InAl₂P₂Sb (space group #8) was studied in OFR2, where its electron effective mass equals 0.17 mₑ.
Si₃GeSn₂ (space group #119) was studied in PBEsol on HSE06 bands+SOC (remark: doubtful), where its μn (directional avg., T = 300 K) equals 5325 cm²/(V s), its basal-plane electron mobility at 300 K equals 6288 cm²/(V s), its c-axis electron mobility at 300 K equals 3400 cm²/(V s), its directionally averaged electron mobility in the plane of the applied strain at T = 300 K equals 6288 cm²/(V s) and its electron mobility μ⊥ (perpendicular to the strained plane, T = 300 K) equals 3400 cm²/(V s).
Within SevenNet-l3i5 (machine-learned potential), lanthanum orthoantimonate (LaSbO₄) (space group #88) is found to have a volume of 14.6 A^3/atom.
the Sc-Cu-Al compound Sc₂CuAl₃ (space group #166) was studied in DFT-PBEsol, where its calculated energy band gap equals 0.00 eV.
the Ni-Cu-Sn compound NiCuSn₄ (space group #123) was studied in DFT-r2SCAN (remark: without LO-TO splitting), where its maximum zone-center phonon frequency (no LO-TO splitting) equals 169 cm-1.
Within DFT-r2SCAN, InAl₂P₂As (space group #8) (remark: without LO-TO splitting) is found to have a maximum zone-center phonon frequency (no LO-TO splitting) of 440 cm-1.
Within DFT-PBEsol, Mo3Ru2Cu (space group P4/mmm) is found to have a K0 of 266 GPa.
the indium aluminum antimonide InAl₃Sb₄ (space group #160) was studied in PET-MAD-S 1.6 (machine-learned potential), where its wavenumber of the lowest-lying optical phonon at the Brillouin zone centre (negative if imaginary) equals 31.93 cm-1.
Within DFT-r2SCAN, Rh3Zn2Sb (space group P-3m1) (+1% uniaxial strain along [11-20]) (remark: without LO-TO splitting) is found to have a maximum zone-center phonon frequency (no LO-TO splitting) of 203 cm-1.
B3AlP2Sb2 (space group P3m1) was studied in DFT-r2SCAN (remark: without LO-TO splitting), where its maximum zone-center phonon frequency (no LO-TO splitting) equals 799 cm-1.
Within DFT-PBEsol, Fr₂AsCl₅ (space group #107) ((001) plane strained biaxially by -0.75%) is found to have a calculated smallest direct gap of 3.290 eV.
Sr₅SeS₃Te (space group #8) was studied in rev-vdW-DF2, where its calculated smallest direct gap equals 2.322 eV.